Simulation summary

Within DFT-r2SCAN, AlGaNP (11$\bar{2}$0) [P3m1] (film thickness 3.5 Å) is found to have an ionization energy of 5.9 eV.

Within DFT (LDA), the (001) surface of IrO2 [P42/mnm] (8.0 Å film) is found to have a work function of 4.8 eV.

Within DFT-PBEsol, AlIn$_{2}$As$_{3}$ [Cm] is found to have a V/N of 26 Å³ per atom.

Mo$_{3}$NaSe$_{3}$ (0001) [P6$_{3}$/m] (film thickness 11.3 Å) was studied in DFT-PBE, where its work function equals 4.5 eV.

β-Ge$_{3}$N$_{4}$ (0001) (film thickness 4.7 Å) was studied in DFT-PBE, where its ionization energy equals 6.1 eV.

The (010) surface of Al3As2Sb [Imm2] (12.4 Å film) was studied in DFT-PBEsol, where its surface energy σ equals 0.8 J/m2.

ordered Zr$_{0.5}$Ti$_{0.5}$Si [Pmc2$_{1}$] was studied in PET-OMat-S (machine-learned potential), where its Hill shear modulus equals 87.78 GPa and its E$_{VRH}$ equals 217.9 GPa.

ordered Hf$_{0.5}$Ti$_{0.5}$Si$_{2}$ [Pm] was studied in TPSS, where its calculated band-gap energy equals 0.0 eV.

Within HSE06@PBE, the (100) surface of HfO2 [P42/nmc] (5.3 Å film) is found to have a calculated band-gap energy of 4.2 eV. Experimentally, bulk HfO2 (phase not stated) has a band gap of 5.6 eV.

Within DFT-PBE, AuCoSi$_{2}$ [Pmc2$_{1}$] is found to have a DOS near E$_{F}$ (about ±0.2 eV) of 0.335 states/eV per atom.

The (0001) surface of Fe2S3 [R-3c] (7.0 Å film) was studied in DFT-PBE (remark: doubtful), where its average nearest-neighbour interatomic distance equals 2.285 Å, its film thickness (nucleus to nucleus) equals 4.866 Å and its smallest interatomic separation equals 2.275 Å.

Within DFT-r2SCAN, PdRbCsCl$_{6}$ [F$\bar{4}$3m] is found to have a V/N of 29 Å³ per atom.